{"compound": "adsorbate-free Pd(111)", "system": "surface Pd atom (bonded to H and 9 Pd, and to Si of the adsorbate; 0.1 Å above the adsorbate-free surface's top heavy atom; one of 3 alike) beside reacted SiH3(NiPr2) (split into C6H14NSi (on Pd) and 3 × H (on Pd)), coverage 0.95 per nm²", "method": "r2SCAN ΔSCF on r2SCAN+rVV10 geometries", "remark": "its lab check passed, but had no case like this; other products may be lower", "core-level Pd 3d5/2 binding energy (from the Fermi level, calibrated to one measured line) [eV]": 336.07, "core-level Pd 3d5/2 binding-energy shift (relative to the substrate's own line) [eV]": 0.98, "initial-state part of the Pd 3d5/2 shift (relative to the substrate's own line) [eV]": 0.38, "final-state (screening) part of the Pd 3d5/2 shift (relative to the substrate's own line) [eV]": 0.60}